DFT results

formula	system	method	²⁷Al quadrupolar coupling constant [MHz]	site spin magnetisation (Voronoi-cell integration) [electrons]
α-alumina	nearest-neighbor C_Al–C_Al pair, charge +3, spin 1/2, about C1 symmetry, nucleus: Al with 6 O at 1.83 to 2.00 Å, 1.89 Å from the atom with the most spin	r2SCAN on HSE06 geometries	-2.03	-0.008
w-aluminum nitride	nearest-neighbor V_N–S_N pair, charge -1, spin 1/2, about C1 symmetry, nucleus: Al with 4 N at 1.86 to 1.90 Å, 6.07 Å from the atom with the most spin	r2SCAN on HSE06 geometries	-4.13	0.009